Computed values

r2SCAN+rVV10 predicts that the etch step HF(g) → F (on 1 W) + H (on 3 W) (HF breaking its H-F bond) on bare WC(0001), ending in W (0.88 nm² slab cell) has a r(F-H) at the TS, bond broken of 1.15 Å and a lower bound on the imaginary-mode wavenumber of the transition state of 901 cm⁻¹.

r2SCAN+rVV10 gives BaTiO3 (perovskite) (epitaxial (001) film, in-plane biaxial strain of +3%, orthorhombic Amm2, pseudocubic a ≤ b) (remark: not checked against measurements) an average Ti polar off-centering along a of 0.182 Å, a mean polar displacement Δ_Ti along b of 0.182 Å and a c component of the average Ti polar displacement of 0.000 Å.

ωB97M-V//ωB97X-D3(BJ) predicts that gaseous ZrCpF (name: (cyclopentadienyl)fluorozirconium) has a Zr 5s contribution to the hole orbital after ionisation without geometry relaxation of 52 %, a Zr 4d contribution to the hole orbital after ionisation without geometry relaxation of 43 % and a r_rms (ionized orbital, vertical ionization) of 1.9 Å.

DFT-r2SCAN gives an O atom (bonded to 3 Ga; 3.65 Å from the defect) at an O vacancy (charge 0; the missing O was bonded to 3 Ga; nearest metals Ga at 1.4 Å, Ga at 1.5 Å, Ga at 2.3 Å, Ga at 3.2 Å and Ga at 3.6 Å) in glassy Ga2O3 (remark: such values missed their lab check; a learned potential made the glass) a ¹⁷O quadrupole coupling constant (C_Q) of 5.56 MHz and an EFG asymmetry parameter η of 0.71.

transition-state theory on ωB97M-V//r2SCAN+rVV10 gives the reaction Hf(NEtMe)4 → Hf(NEtMe)3* + NEtMe* (Hf(NEtMe)4 = tetrakis(ethylmethylamido)hafnium) on clean amorphous Al2O3 (A = 1.11 nm², P = 10 Pa) (remark: r2SCAN+rVV10 missed its lab check on sticking probabilities; an unconfirmed saddle; crowded by its periodic images; includes a rearrangement of the surface; one patch of a glass that a learned potential made; the product can fall back, so it assumes a further step that takes 1 s; with estimated vibrations) a log10 of the net rate per site in s⁻¹ at 150 °C, for this reaction in the absence of competing ones of -13.6, a log10 of the net rate per site in s⁻¹ at 250 °C, for this reaction in the absence of competing ones of -10.7, a log10 of the net rate per site in s⁻¹ at 350 °C, for this reaction in the absence of competing ones of -8.8 and a log10 of the net rate per site in s⁻¹ at 450 °C, for this reaction in the absence of competing ones of -7.4.

HISS predicts that a complex of a vacancy on the Si sublattice and a vacancy on the N sublattice in beta-silicon nitride (P63/m) (N site type: 3 × Si at mean 1.73 Å, spin polarization 1 μB at q = 0 and 0 μB at q = -1, metastable minimum used for q = -1) (remark: such values missed their lab check) has a relaxation energy in charge state 0, from the equilibrium geometry of charge state -1 of 0.97 eV, a Huang–Rhys factor on the q = 0 potential energy surface, starting from the q = -1 structure of 14, a ħΩ (charge 0, 0/-1 configuration coordinate) of 61 meV, a relaxation energy in charge state -1, from the equilibrium geometry of charge state 0 of 1.04 eV, a Huang–Rhys factor on the q = -1 potential energy surface, starting from the q = 0 structure of 15 and a ħΩ (charge -1, 0/-1 configuration coordinate) of 64 meV.

HSE06 + Boltzmann transport with a constant mean free path gives VYB4 (Pbam) (r2SCAN-optimized geometry with lattice parameters c < a < b) (remark: the same calculation in r2SCAN missed its lab check; so anisotropic that a polycrystal's value can lie far from the mean) an apparent carrier density 1/(e·abs(⟨RH⟩)) at 295 K of 0.887 ×10²² cm⁻³ and a carrier Hall mobility normalised to a mean free path of 1 nm at 295 K of 1.44 cm² V⁻¹ s⁻¹.

DD-PBE0 predicts that a substitutional nitrogen impurity (N_O) in amorphous InGaZnO4 (O site, originally CN = 3 with r(O–Ga) = 1.83, 1.85 Å and r(O–Zn) = 1.96 Å) (remark: a learned potential made the glass; not checked against measurements, and a related check on crystals missed; a single hole may be bound too weakly; one site in one model) has an effective Hubbard correlation energy U of the defect of 0.85 eV.

transition-state theory on rev-vdW-DF2//r2SCAN+rVV10 predicts that the reaction O-[C3H9Si]* + HfCpCl3 → O-Hf(C5H5)Cl2* + [C3H9Si]Cl (HfCpCl3 = trichloro(cyclopentadienyl)hafnium) at a full inhibitor layer of (dimethylamino)trimethylsilane (bound by SiMe3(NMe2) + H* → SiC3H9* + C2H7N; 2.8 per nm²), less one molecule per cell, on amorphous SiO2 with 4.1 OH per nm² (1.45 nm² cell, gas at 10 Pa) (remark: not checked against measurements; one patch of a glass that a learned potential made; the slab has a lower form; with estimated vibrations) has a log10 of the net rate per site in s⁻¹ at 150 °C, for this reaction in the absence of competing ones of -18.6, a log10 of the net rate per site in s⁻¹ at 250 °C, for this reaction in the absence of competing ones of -15.4 and a log10 of the net rate per site in s⁻¹ at 350 °C, for this reaction in the absence of competing ones of -13.2.

HSE06 on r2SCAN geometries gives an O atom (bonded to 1 In and 3 Zn at 1.99 to 2.11 Å) in amorphous InGaZnO_x (In/Ga/Zn molar ratio 5/1/6) (no defects, quench #4) (remark: such values missed their lab check; a learned potential made the glass) a ¹⁷O quadrupole coupling constant (C_Q) of -2.62 MHz.

DFT-PBEsol gives SrTiO3 (perovskite) (film orientation: (110), biaxial strain: -0.5%, space group: P1, axes: pseudocubic with a ≤ b, single domain, temperature: 0 K, fixed strain) (remark: the same calculation in r2SCAN+rVV10 missed its lab check; functionals disagree on whether it's polar; seems to include a switch that may be irreversible; the cell is polar, so this may be a frozen ferroelectric's response; its symmetry isn't settled; omits the quantum motion that keeps real SrTiO3 non-polar) an out-of-plane dielectric constant between fields of ±1 MV/cm of 314, an electric-field-induced polarisation at 1 MV/cm along the stiffer of the two film-normal directions of 25.50 μC/cm2 and a stored energy density at an out-of-plane field of 1 MV/cm in the stiffer direction of 5.84 J/cm³.

PBEsol with a finer k-mesh on r2SCAN+rVV10 geometries gives a ferroelectric Pca2_1 Hf0.5Zr0.5O2(001) film sandwiched between W(110) electrodes under short-circuit conditions (6 cation layers thick, ordered alloy, bcc W strained to match the film, abrupt interfaces, single domain, polarization referenced to cubic fluorite) (remark: the same calculation in HSE06 missed its lab check; the film is so thin that its interfaces distort its middle) an electron SBH at the interface on the tail side of the polarization vector of 1.35 eV, a φBn at the interface where P points from the film into the electrode of 1.57 eV, a Schottky barrier for holes ΦBp (P away from the contact) of 2.73 eV and a Φp (P pointing toward the interface) of 2.51 eV.

r2SCAN+rVV10//rev-vdW-DF2 gives Cl abstraction from Cp2ScCl* by Al(C2H5)2* yielding Cp2Sc* and Al(C2H5)2Cl* on the Al/Sc termination of Al3Sc(111) (remark: this method puts whole depositions too far uphill) a reaction energy for separately adsorbed reactants and products of 0.12 eV.

ωB97M-V//ωB97X-D3(BJ) gives the gas-phase dissociation CH2FCN⁻ (much stretched) → CHFCN⁻ + H (parent molecule: fluoroacetonitrile) (remark: not checked against measurements) a ΔE_diss(0 K) of 2.34 eV.

ωB97M-V//ωB97X-D3(BJ) gives gaseous WCl2 (name: tungsten dichloride) (remark: not checked against measurements; a ground state's spin is unsure) a VIE of 8.30 eV, a first adiabatic ionization energy of 8.04 eV, a vertical electron affinity EA_v of 1.89 eV, an EA_ad of 2.15 eV and a negative-ion vertical detachment energy of 2.20 eV.

transition-state theory on optB88-vdW//r2SCAN+rVV10 predicts that the reaction [C6H6N]* + TaCl5 → Cl* + [C6H6N]TaCl4 at a full inhibitor layer of aniline (bound by aniline → C6H6N* + ½ H2; 5.4 per nm²), less one molecule per cell, on bare Cu(111) (1.48 nm² cell, gas at 10 Pa) (remark: not checked against measurements; a higher saddle may lie on the way; a lower path may exist; an unconfirmed saddle; with estimated vibrations) has an Arrhenius activation energy of the reaction from the adsorbed state at 400 °C of 2.45 eV, a base-10 logarithm of the unimolecular rate constant from the adsorbed state in s⁻¹ at 400 °C of -5.5 and a log10 of the probability of reaction per gas-surface collision at 400 °C of -18.7.